At the rev-vdW-DF2 level, CH$_{3}$N(C)CH$_{2}$CNCH$_{3}$(ads) on Ni(111) shows a shortest bond from adsorbate C to surface Ni of 1.84 Å, a shortest bond from adsorbate N to surface Ni of 1.95 Å, a longest C-N bond length within the adsorbate of 1.47 Å and a C-C bond length within the adsorbate of 1.52 Å.